DFT results

Formula, Case, Functional, Remark, Result
SiGe (F-43m) at a substitutional Sb doping level of 8.7×10²⁰ cm⁻³ (Si-site dopant fraction x = 3.7%), "periodically doped ordered alloy, neutral impurities, r2SCAN cell parameters from before doping, excluding SOC", LAK on r2SCAN geometries, not checked against measurements, Fermi level above the conduction band edge (undoped host with as many electrons in rigid bands) 0.252 eV; density of states at the Fermi level (undoped host with as many electrons in rigid bands) 5.5e+21 per eV per cm³
"Si-doped ZnO (P63mc, 2.08% of Zn sites substituted, 8.8×10²⁰ cm⁻³)", "periodic dopants in charge state q = 0, undoped lattice parameters from r2SCAN, w/o SOC", r²SCAN, not checked against measurements, Fermi level above the conduction band edge (undoped host with as many electrons in jellium) 1.481 eV
"N-substituted 4H-SiC (P63mc, dopant concentration 3.8×10²⁰ cm⁻³, 0.781% of C positions)", "ordered neutral h-site dopants, 4 Si neighbors, undoped-host lattice (r2SCAN), site sym. 3m, w/o SOC", r²SCAN, "not checked against measurements; another form is close in energy, and other methods may prefer it", Fermi level above the conduction band edge 0.192 eV
bulk Ge (Fd-3m) containing Te_Ge defects at a site fraction of 1.85% (8.1×10²⁰ cm⁻³), "neutral dopants in a periodic supercell, undoped r2SCAN lattice parameters, without SOC, CBM taken at L", r²SCAN, not checked against measurements, Fermi level above the conduction band edge (undoped host with as many electrons in rigid bands) 0.561 eV; density of states at the Fermi level (undoped host with as many electrons in rigid bands) 8.2e+21 per eV per cm³
"F-substituted InGaZnO4 (R3m, 6.25% of the O sublattice, 3.1×10²¹ cm⁻³)", "crystal with Ga and Zn in separate layers, periodic array of neutral dopants, site beside 1 Ga and 3 Zn, at the undoped r2SCAN lattice, site symmetry 3m, no spin-orbit coupling", HSE06 on r2SCAN geometries, "not checked against measurements; another form is close in energy, and other methods may prefer it", Fermi level above the conduction band edge (undoped host with as many electrons in jellium) 2.116 eV
In2O3 (Ia-3) with Hf on 3.12% of the In sites (9.5×10²⁰ cm⁻³), "periodic array of neutral dopants, site beside 6 O, at the undoped r2SCAN lattice, site symmetry 2, no spin-orbit coupling", HSE06 on r2SCAN geometries, "not checked against measurements; another form is close in energy, and other methods may prefer it", Fermi level above the conduction band edge (undoped host with as many electrons in jellium) 1.230 eV
antimony-doped 4H-SiC (P6_3mc) containing 1.0×10²¹ cm⁻³ of substitutional Sb_Si (2.08% of that sublattice), "ordered neutral h-site dopants, 4 C neighbors, undoped-host lattice (r2SCAN), site sym. 3m, w/o SOC", r²SCAN, "not checked against measurements; another form is close in energy, and other methods may prefer it", Fermi level above the conduction band edge 0.335 eV
ZnO (P63mc) with Y on 6.25% of the Zn sites (2.6×10²¹ cm⁻³), "periodic array of neutral dopants, at the undoped r2SCAN lattice, no spin-orbit coupling", r²SCAN, not checked against measurements, Fermi level above the conduction band edge (undoped host with as many electrons in jellium) 1.785 eV
InGaZnO4 (R3m) with Ge on 6.25% of the Zn sites (7.7×10²⁰ cm⁻³), "crystal with Ga and Zn in separate layers, periodic array of neutral dopants, at the undoped r2SCAN lattice, no spin-orbit coupling", LAK on r2SCAN geometries, not checked against measurements, Fermi level above the conduction band edge 1.392 eV
"Ge:Bi (Fd-3m, 3.12 at.% substitutional, N_Bi = 1.4×10²¹ cm⁻³)", "neutral dopants in a periodic supercell, undoped r2SCAN lattice parameters, without SOC, CBM taken at L", r²SCAN, not checked against measurements; the Fermi level is uncertain; the sampled k-points may miss some valleys, Fermi level above the conduction band edge 0.499 eV
bulk Ge (Fd-3m) containing As_Ge defects at a site fraction of 1.56% (6.8×10²⁰ cm⁻³), "neutral dopants in a periodic supercell, undoped r2SCAN lattice parameters, without SOC, CBM taken at L", HSE06 on r2SCAN geometries, not checked against measurements; the sampled k-points may miss some valleys, Fermi level above the conduction band edge 0.373 eV
4H-SiC (P63mc) with As on 1.56% of the Si sites (7.6×10²⁰ cm⁻³), "periodic array of neutral dopants, site beside 4 C (quasi-cubic), at the undoped r2SCAN lattice, site symmetry 3m, no spin-orbit coupling", HSE06 on r2SCAN geometries, "not checked against measurements; another form is close in energy, and other methods may prefer it", Fermi level above the conduction band edge (undoped host with as many electrons in jellium) 0.291 eV